First-principles data

## Mo2Sb3 (C2/m)
DFT-r2SCAN results
density of states N(E) averaged over approximately EF ± 0.2 eV: 0.392 states/eV per atom

## LaCuIrGe2 (I-4m2), (100) surface, 6.3 Å film
DFT (LDA) results
workfunction: 3.89 eV

## Cd₄Zn₂STe₅ (Cm), P replacing Te (site 1 of 5), 1 of 15 replaced
DFT-r2SCAN results
substitution energy: 1.53 eV

## iron vanadate (Pnc2), Ti replacing Fe, 1 of 4 replaced
DFT-PBEsol results
remark: not the ground state
substitution energy: -5.91 eV

## MgSn₃PbSe₅ (Cm)
r2SCAN+rVV10 results
remark: doubtful: it includes the strain energy of another functional's geometry
formation energy referenced to the C2/m phases of MgPb₄Se₅ and MgSn₄Se₅: 1.977 meV atom⁻¹

## TaPt₂Ni (Pmmn), (100) slab, 8.8 Å thin film
DFT-r2SCAN results
average nearest-neighbor distance: 2.604 Å
distance between the top and bottom atomic planes of the slab: 6.690 Å
shortest interatomic distance: 2.542 Å

## Nb₇AlB₆ (P-1), distant pair
DFT-r2SCAN results
density of states N(E) averaged over approximately EF ± 0.4 eV: 0.246 states/eV per atom

## Hf₃TiS₄Se₄ (Cm), 2D sheet, 1L nanosheet
MVS results
calculated VBM–CBM gap: 0.67 eV

## Fe5Co6Ge (Immm)
PET-OMat-S (machine-learned potential) results
ΔHf: -0.09 eV per atom

## NbNiGe (Pnma), (100) slab, 9.4 Å thin film
DFT-PBEsol results
calculated VBM–CBM gap: 0.00 eV

## La2CoAl8 (Cmmm), Hg substituting for Al (site 3 of 3), 1 in 24
DFT-PBEsol results
length of lattice vector a: 6.100 Å
lattice parameter b: 6.112 Å
lattice parameter c: 11.50 Å
avg. dopant–NN distance (3 neighbors): 2.663 Å
relative change in volume per atom: 1.066 %

## CuAlSnSe₄ (Imma), Hg replacing Cu, 1 of 4 replaced
GAM results
calculated energy of the lowest unoccupied state relative to the highest occupied state: 0.000 eV